When Re3Tc5OsGe (Pm, no. 6) is calculated with a learned potential, at 300 K with vibrations, on a structure that the potential relaxed and DFT didn't, the V(300 K) from an ML potential including phonons is 14.32 Å3/atom. We ran DFT (r2SCAN) on the ZrTi5C6(1 0 -1) surface (C2/m, no. 12) and found that its surface energy is 1.72 J m⁻². We ran r2SCAN+rVV10 on Al(SCN)3 (P-31m, no. 162) and found that its formation energy per atom is -0.05 eV atom⁻¹. When BaLaFeMoO6 (P-42c) is calculated with r2SCAN+U, the crystal density is 6.73 g/cm^3. When the LiSi2B(1 0 1) surface (P4_2/nmc, no. 137) is calculated with DFT (r2SCAN), the surface energy is 1.42 J m⁻². When HgBH3Te (P3_1, no. 144) is calculated with r2SCAN+rVV10, the formation energy per atom is 0.01 eV atom⁻¹. We ran r2SCAN+rVV10 on the Cs6O(NO3)(N3)3(11-20) surface (R-3c, no. 167) (remark: perhaps lowered by a distortion) and found that its surface energy is 0.19 J m⁻². We ran DFT (r2SCAN) on ScIn2N3 (Pnma, no. 62) (no spin) and found that its average volume per atom is 13.8 Å3/atom.